Computed values

K2NaSbCl6 (R3), neutral K vacancy (site 1 of 2), 30-atom cell
functional: DFT (PBEsol)
total magnetization of the cell: 1 μB
maximum spin magnetic moment on a single atom: 0.198 μB

B-niobium pentoxide, Se incorporated on the Nb sublattice, 1 out of 8
functional: r²SCAN+D3(BJ)
total magnetization of the cell: 1 μB
maximum spin magnetic moment on a single atom: 0.152 μB